tetragonal DySbTe (space group P4/nmm); r2SCAN; volume: 28 Å³/atom